{"compound": "Cl-terminated m-HfO2(-111) (9.2 Cl nm⁻²)", "system": "reaction Hf(PEt3)* + PEt3(g) → Hf(PEt3)2* at a top Hf atom (originally bonded to 4 O and 3 Cl), 1.31 nm^2 surface supercell", "method": "r²SCAN+rVV10", "remark": "not checked against measurements; a state may be metastable; crowded by its periodic images; includes the strain of a crowded layer; may include a rearrangement of the surface", "reaction energy for uptake of the ligand [eV]": -1.27}
{"compound": "a free-standing (111) film of 5 cation layers cut from non-polar orthorhombic (Pbcn) ZrO2", "system": "indexed on a 5.0 × 5.6 × 5.2 Å cell, with 2 × (O replaced by NH) on each face per 48 Å² cell", "method": "one-shot HSE06 on r²SCAN+rVV10 orbitals and geometries", "remark": "not checked against measurements; the Pbcn crystal isn't quite a minimum; it may have no barrier to the lower form; only metastable", "γ_surf (mean of both faces, relative to the crystal and free NH3 and H2O at 0 K) [J m-2]": 2.05, "E_form referenced to monoclinic P21/c bulk and free molecular NH3 and H2O at 0 K [meV per cation]": 724.8, "reaction energy relative to the bare film per O replaced by NH, with NH3 consumed and H2O released (negative if favorable) [eV]": 1.247}
{"compound": "the reaction CH3C(C)C(CH3)CO* + O* → CH2C(C)C(CH3)CO* + OH* on Ru(10-15)", "method": "harmonic transition-state theory on RPBE//rev-vdW-DF2", "lg(k_f/s⁻¹) at 200 °C, site-normalised, unit coverages": 0.6, "lg(k_f/s⁻¹) at 300 °C, site-normalised, unit coverages": 2.7, "lg(k_f/s⁻¹) at 400 °C, site-normalised, unit coverages": 4.2, "log10 of the reverse rate coefficient in s⁻¹ per surface site at 300 °C, for unit coverages of the reacting species": 2.0}
{"compound": "gaseous Ni(CO)(PH3)", "system": "name: carbonyl(phosphine)nickel", "method": "B2GP-PLYP-D3(BJ)//ωB97X-D3(BJ)", "remark": "not checked against measurements; the double hybrid and the other functionals disagree", "AIE [eV]": 8.05}
{"compound": "free pair of neutral helium and rhodium atoms", "system": "pair energy minus the sum of the isolated-atom energies, lowest state found", "method": "scalar-relativistic ωB97M-V", "remark": "not checked against measurements", "E_int at R = 0.7 Å [eV]": 65.58, "E_int at R = 0.8 Å [eV]": 39.23, "E_int at R = 0.9 Å [eV]": 23.65, "E_int at R = 1 Å [eV]": 14.17, "E_int at R = 1.1 Å [eV]": 8.371, "E_int at R = 1.2 Å [eV]": 4.852}
{"compound": "polar orthorhombic (Pca21) ZrO2 with Lu on 6.25% of the cation sites and compensating vacancies on 1.56% of the O sites", "system": "stress-free, one quasi-random Zr30Lu2O63 cell, lowest unconstrained path found for polarization reversal in 32 formula units", "method": "HSE06 on r²SCAN+rVV10 geometries", "remark": "not checked against measurements", "barrier height for polarization switching [meV per formula unit]": 27.5}
{"compound": "inward F diffusion step at the Al3Sc(111) surface terminated by Al and Sc", "system": "from the most stable adsorbed state of F to its most stable absorbed state at depth ≤ 2.15 Å, at 1.1 atoms/nm²", "method": "RPBE on rescaled rev-vdW-DF2 geometries", "remark": "not checked against measurements", "overall classical barrier height (ZPE excluded) [eV]": 2.14}
{"compound": "CH3C(CH2)(CH3)NH2 adsorbed on Mo/N-terminated β-Mo2N(001)", "method": "rev-vdW-DF2", "remark": "this method missed its lab check", "formation energy taking CH4(g), NH3(g) and H2(g) as reference states [eV]": 1.28}
{"compound": "(Y, Nb) co-doped monoclinic ZrO2 (P21/c) with 6.25% Y and 6.25% Nb on the cation sites", "system": "fully relaxed, single Zr28Y2Nb2O64 SQS", "method": "LDA", "average clamped static dielectric constant": 20.2, "lowest principal static dielectric constant at constant strain": 16.3, "second-largest principal static permittivity at constant strain": 21.2, "ε_max^S (static, largest principal value)": 23.1}
{"compound": "a-InZnO (In:Zn = 1:3)", "system": "Zn atom (neighbours O at 1.89, 1.93, 1.95 and 1.95 Å; nearest metal Zn at 2.73 Å; 4.03 Å from the defect) at interstitial H (charge 0; as H on metal; nearest metals Zn at 1.7 Å, Zn at 2.0 Å, Zn at 2.2 Å, Zn at 2.7 Å and Zn at 2.8 Å)", "method": "HSE06 on r²SCAN geometries", "remark": "a learned potential made the glass; the structure isn't a minimum in HSE06; this form is never the stable one in HSE06", "site-projected s spin magnetisation (PAW sphere) [electrons]": 0.001, "p contribution to the atom's net spin in its projector augmented-wave (PAW) sphere [electrons]": 0.004, "d-orbital spin population in the atom's PAW sphere [electrons]": 0.004}
{"compound": "monoclinic ZrO2(001) on amorphous SiO2", "system": "Zr atom (bonded to 7 O at 2.05 to 2.27 Å; 6.3 Å into the monoclinic ZrO2 from the interface) in a stack", "method": "r²SCAN ΔSCF on HSE06 geometries", "remark": "atoms' shifts narrowly missed their lab check; one small model of the interface", "Zr 3d binding energy shift with respect to the average peak position within the monoclinic ZrO2 [eV]": 0.06}
{"compound": "BaRh2Ge2", "space_group": "I4/mmm, no. 139", "system": "r2SCAN-optimized geometry", "method": "r²SCAN + Boltzmann transport with a constant relaxation time", "remark": "this method missed its lab check on Hall coefficients for a constant mean free path; the mean Hall coefficient's sign depends on the scattering that is assumed", "weak-field ordinary Hall coefficient at 295 K with the magnetic field along the a axis [×10⁻¹⁰ m³/C]": 10.8, "low-field ordinary Hall coefficient R_H at 295 K for B ∥ c [×10⁻¹⁰ m³/C]": -12.6, "directional mean of the ordinary Hall coefficient for ω_cτ ≪ 1 at 295 K (R_H < 0 for electrons) [×10⁻¹⁰ m³/C]": 3.00}
{"compound": "Ir(111), with a quarter layer of O in fcc hollows (2×2)", "system": "O atom (bonded to C; O-C 1.17 Å) of intact adsorbed CoCp(CO)2, coverage 0.98 per nm²", "method": "r²SCAN+rVV10", "remark": "partly dissociated, with a bond stretched by over 18%; at best metastable, as a reacted form is lower; a bond of the surface opens", "vertical offset Δz from the highest non-H atom of the pre-adsorption surface [Å]": 1.7}
{"compound": "AlN (aluminium nitride)", "system": "H_i–V_Al center, charge +1, spin 3/2, about Cs symmetry, nucleus: N with 4 Al at 1.89 Å, 2.88 Å from the atom with the most spin, mean of 2 alike", "method": "HSE06", "remark": "a state with opposed spins is lower; the ground state is unsure", "l = 1 component of the spin population in the atom's PAW sphere [electrons]": 0.033}
{"compound": "reaction TaCp(CO)* → Ta(Cp)* + CO* on Si-terminated TaSi2(10-12)", "method": "harmonic transition-state theory on rev-vdW-DF2", "remark": "this method missed its lab check on barriers; the surface itself rearranges", "log10 of the forward rate constant in s⁻¹ at 200 °C": 8.3, "log10 of the forward rate constant in s⁻¹ at 300 °C": 9.2, "log10 of the forward rate constant in s⁻¹ at 400 °C": 9.9}
{"compound": "rutile tin(IV) oxide", "system": "point defect Mo_Sn, in the q = +2 charge state", "method": "r2SCAN", "Mo displacement from the ideal lattice site [Å]": 0.00}
{"compound": "HfZrO4 (hafnium zirconate)", "space_group": "Cmmm, no. 65", "system": "point defect Sb_Zr", "method": "DD-RSH-CAM", "closest antimony–oxygen distance, charge state +1 [Å]": 1.98, "displacement of Sb from the lattice site in charge state +1 [Å]": 0.01, "closest antimony–oxygen distance, charge state -1 [Å]": 2.22, "displacement of Sb from the lattice site in charge state -1 [Å]": 0.00}
{"compound": "thermal ALD of RhSi on Si-terminated MnP-type RhSi(011) (axes b < a < c) from Rh(acac)(CO)2, then SiH2Cl2", "system": "doses: 10 Pa for 2 s then 100 Pa for 10 s, with 5 s purges, acac: acetylacetonate", "method": "a mean-field microkinetic model on r²SCAN+rVV10//rev-vdW-DF2 (worse than guessing on published processes)", "remark": "this model missed its lab check; growth from the precursor alone may be false; the precursor already loosens a ligand as it lands; the model has no sink for the precursor's carbon, so any that stays limits growth; some by-products' volatility is assumed; no growth of RhSi, with solid SiO2 favoured; that may be false, as this functional puts deposition too far uphill", "net GPC (Rh, 300 °C) [atoms/nm²]": 0.00, "net GPC (Si, 300 °C) [atoms/nm²]": 0.00}
{"compound": "a single Ru adatom on monolayer WS2", "method": "r²SCAN+rVV10", "shortest distance to an S atom at the transition state of the lowest-barrier hop [Å]": 2.29, "adatom z coordinate at the saddle point of the easiest hop, with the clean surface's topmost atom at z = 0 [Å]": 1.68, "Bader charge at the saddle point of the lowest-barrier hop [e]": 0.34, "magnitude of the Hirshfeld atomic spin population N↑ − N↓ of the adatom at the easiest hop's saddle point [Bohr magnetons]": 1.71}
{"compound": "bare amorphous InGaZnO4", "system": "N atom (bonded to 2 C and Ta, and to Zn of the surface) of intact adsorbed Ta(NMe2)5, coverage 0.86 per nm²", "method": "HSE06 ΔSCF on r²SCAN+rVV10 geometries", "remark": "its lab check passed, but had no case like this; one small patch, and a learned potential made the glass; partly dissociated, with a bond stretched by over 18%; at best metastable, as a reacted form is lower; a bond of the surface opens", "N 1s core-electron binding energy (CEBE) from the adsorbate-free substrate's vacuum level on a scale anchored to one measured line [eV]": 403.78}
{"compound": "C (carbon)", "space_group": "Fd-3m, no. 227", "system": "strained along the (100) plane normal, no lateral cell relaxation", "method": "r2SCAN", "remark": "past the first instability in r2SCAN", "d(C–C) (most elongated C–C bond, tensile strain ε = 33%) [Å]": 1.727, "d(C–C) (most elongated C–C bond, tensile strain ε = 36%) [Å]": 1.745, "d(C–C) (most elongated C–C bond, tensile strain ε = 39%) [Å]": 1.764, "d(C–C) (most elongated C–C bond, tensile strain ε = 42%) [Å]": 1.783, "d(C–C) (most elongated C–C bond, tensile strain ε = 45%) [Å]": 1.802}
{"compound": "the gas-phase dissociative electron attachment e⁻ + HfH(NMe2)2 → HfH(NMe2)⁻ + NMe2", "method": "PBE0-D3(BJ)//ωB97X-D3(BJ)", "remark": "not checked against measurements", "thermochemical threshold E_th(0 K) [eV]": 3.77}
{"compound": "organosilicate glass (SiCOH) with CH2 as a quarter of its bridges (modelled as Si32C16O48H32)", "system": "reaction Si-C + HCl → Si-Cl + H-C of one molecule with one Si-C bond, at one 1.86 Å bond picked as typical, with the attacked Si bonded to 2 O and 2 C, and the leaving C to 2 H and 2 Si at angles of 107°, 110° and 115° to the bond", "method": "rev-vdW-DF2 on r²SCAN+rVV10 geometries", "remark": "not checked against measurements; the glass is a bond-switching model", "energy of the molecular precursor state relative to the gas-phase molecule plus the empty glass [eV]": 0.11}
{"compound": "Ge(100)-2×1 with the dangling bond of every dimer atom saturated by one Br", "system": "etch step (*Ge)2(*GeBr)GeBr + HBr(g) → (*Ge)(*GeBr)GeBr2 + *GeH (HBr breaking the Ge-Ge back bond), supercell cross-section 1.28 nm²", "method": "transition-state theory on rev-vdW-DF2//r²SCAN+rVV10", "remark": "r2SCAN+rVV10 missed its lab check on barriers; a higher saddle may lie on the way; a lower path may exist", "log₁₀ of the barrier-crossing rate (s⁻¹ per free site) from the gas phase at 25 °C and 1 Torr": -19.9, "log₁₀ of the barrier-crossing rate (s⁻¹ per free site) from the gas phase at 250 °C and 1 Torr": -10.2, "log₁₀ of the barrier-crossing rate (s⁻¹ per free site) from the gas phase at 600 °C and 1 Torr": -5.0, "log10 of the rate constant in s⁻¹ for reaction from the adsorbed state at 25 °C": -13.8, "log10 of the rate constant in s⁻¹ for reaction from the adsorbed state at 250 °C": -3.1}
{"compound": "NbAl3", "space_group": "I4/mmm", "system": "F trapped at a vacancy of Nb, F next to 2 Al, including the vacancy's formation, F taken from F2 gas, removed Nb referred to the pure element", "method": "r2SCAN", "remark": "not checked against measurements", "E_sol (no ZPE) [eV]": -0.29, "solution energy E_sol including zero-point energy [eV]": -0.27}
{"compound": "clean anatase TiO2(101) surface", "system": "ordered monolayer of the sulfonic acid C12H26O3S (R-SO3H → RSO3* + H*, R = dodecyl, H* on a surface anion), 5.17 × 10¹⁴ molecules/cm², 2 per cell", "method": "optB88-vdW on rev-vdW-DF2 geometries", "remark": "this kind of calculation missed its lab check; such changes were mostly too negative", "coating-induced vacuum level shift without band bending [eV]": -0.88}
{"compound": "interstitial oxygen in amorphous Ga2O3", "system": "site optimized at q = 0 to a peroxide unit, with Ga neighbors 1.89 and 2.02 Å from one O and 1.88 and 2.05 Å from the other", "method": "DD-PBE0", "remark": "a learned potential made the glass; not checked against measurements, and a related check on crystals missed; one site in one model", "(0/2−) thermodynamic transition level below the conduction band edge [eV]": 2.27, "(0/2−) thermodynamic transition level above the valence band edge [eV]": 2.46}
{"compound": "Nb (columbium)", "system": "diffusion of Nb-site Si via Nb vacancies, path: the lowest for long-range travel", "method": "r2SCAN", "remark": "an unconfirmed saddle; the same calculation in PBEsol missed its lab check", "lowest eigenvalue of the saddle-point elastic dipole tensor relative to the orientation-averaged ground state (positive for lattice expansion) [eV]": 1.8, "middle eigenvalue of ΔP = P_saddle − ⟨P_ground state⟩, with ⟨ ⟩ the average over orientations (positive for lattice expansion) [eV]": 3.3, "max. principal value of the migration dipole tensor, transition state minus orientational average of the ground state (> 0 for expansion) [eV]": 3.3}
{"compound": "clean Si(001) 2×1", "system": "reaction SiHCl3(g) → SiCl3* + H* (dissociative adsorption) at the two atoms of one dimer (bare Ge and bare Ge), periodic surface cell, 2.36 nm²", "method": "transition-state theory on RPBE//r²SCAN+rVV10", "remark": "r2SCAN+rVV10 missed its lab check on barriers", "log10 r (r in s⁻¹ per free site), from the gas phase at 1 Torr and 400 °C": -5.4, "log10 r (r in s⁻¹ per free site), from the gas phase at 1 Torr and 600 °C": -3.9, "log10 r (r in s⁻¹ per free site), from the gas phase at 1 Torr and 800 °C": -2.8, "log10 r (r in s⁻¹ per free site), from the gas phase at 1 Torr and 1000 °C": -2.1}
{"compound": "O_i defect in amorphous In-Ga-Zn oxide, cation ratio In:Ga:Zn = 2:1:2", "system": "peroxide dumbbell when relaxed at charge 0, O–Zn 1.99/1.99 Å at one end, O–Zn 1.96 Å and O–In 2.24 Å at the other", "method": "r2SCAN", "remark": "a learned potential made the glass; not checked against measurements, and a related check on crystals missed; a single hole may be bound too weakly; one site in one model; a lower form of another sort isn't counted", "effective U parameter (correlation energy) [eV]": -0.93}
{"compound": "NbAs (niobium monoarsenide)", "space_group": "I4_1md, no. 109", "system": "unsupported (001) film with a thickness of 1.18 nm, made, thickness: 8 atomic layers, termination: asymmetric (Nb on top), adsorbate: O (ordered, top side only), coverage: 8.3 atoms/nm²", "method": "PBEsol + non-self-consistent spin-orbit coupling on rescaled r²SCAN geometries", "N(E_F) per atom of the conductor [states/(eV atom)]": 0.327}
{"compound": "amorphous SiO2 with 4.1 OH per nm²", "system": "reaction PH2(tBu) → C4H10P* + H* (by P-H scission, with the H going to the surface's O, opening one of the surface's Si-O bonds; PH2(tBu) = (tert-butyl)phosphine), 1.45 nm² cell", "method": "r²SCAN+rVV10", "remark": "one patch of a glass that a learned potential made; the slab has a lower form", "length of the new H-O bond in the product [Å]": 0.98, "length of the new P-Si bond in the product [Å]": 2.24}